DFT results

Crystal & Space group & Theory & Result \\
\hline
CoB$_{4}$ & No. 58 & PBE & density of states within about 0.2 eV of the Fermi energy 0.438 states/eV per atom \\
Ga$_{2}$InP$_{2}$As & No. 156 & PBEsol & cell length a 4.002 Å; length of lattice vector c 9.819 Å \\